First-principles data

Calculations on the (112) surface of tetragonal scandium niobate (ScNbO₄) [No. 119] with r²SCAN yield a surface energy γ of 1.0 J m⁻².
With r²SCAN, we obtain for MoRe3B4 [P-6m2] a volume of 11 A^3/atom.
Calculations on rhombohedral Sc₂B₂N [No. 166] with r²SCAN yield a modulus of rigidity of 182 GPa and a modulus of elasticity in tension of 418 GPa.
With PBEsol, with HSE06's band energies, we obtain for cubic K₂Ge₂O₃ [No. 199] (carriers: both) an ambipolar mobility of 53 cm²/Vs.
With r²SCAN, we obtain for the (100) surface of Mg3Hf2TiPt6 [I4/mmm] a surface energy γ of 1.4 J m⁻².
Calculations on rhombohedral CaHf₅TiTaCo₇Sb₇As [No. 160] with GGA-PBEsol yield a volume of 18 A^3/atom.
With r²SCAN, we obtain for chalcopyrite BeSiP₂ (carriers: holes, per-atom: 0.1) a superconducting Tc at 0.1 holes/atom (r2SCAN) of 3.2 K, a superconducting Tc from an anisotropic r2SCAN calculation at a hole concentration of 0.1 per atom of 3.1 K, an EPC constant λ at a p-type doping level of 0.1 holes/atom (r2SCAN) of 0.47 and an ω_log (r2SCAN, 0.1 holes/atom) of 34.2 meV.
With GGA-PBEsol, we obtain for Co2P [Fm-3m] a modulus of rigidity of 121 GPa and a modulus of elasticity in tension of 312 GPa.
With AMSET without the carriers' screening of phonons (r2SCAN's bands fitted to HSE06's, with spin-orbit coupling), we obtain for sulvanite-type copper vanadium telluride (temperature: 600, bands: hse06, carriers: electrons, doping: 19) an electron mobility at 600 K (AMSET) of 34 cm²/Vs, an electron mobility μe at 600 K along the second-highest-mobility axis (AMSET) of 34 cm²/Vs, a relative contribution of polar optical phonons to electron scattering in the pure crystal at 600 K of 92 %, a Fröhlich scattering rate for electrons in the pristine material at 600 K of 35.2 per ps, a μe (n = 10¹⁹ cm⁻³, 600 K, AMSET) of 23 cm²/Vs and an AMSET n-type conductivity at 600 K for n = 10¹⁹ cm⁻³ of 37 S/cm.
With r²SCAN, we obtain for the (11-20) surface of ReBr3 [R-3m] a surface energy γ of 0.0 J m⁻².
With HSE06, of the electrons alone, at long wavelengths, we obtain for cubic Li₃LaTi₂Ta₂O₁₂ [No. 201] an optical birefringence of 0.000 and an optical index n of 2.228.
Calculations on orthorhombic CaB₂C₄ [No. 40] with r²SCAN yield a modulus of rigidity of 95.5 GPa and a modulus of elasticity in tension of 235 GPa.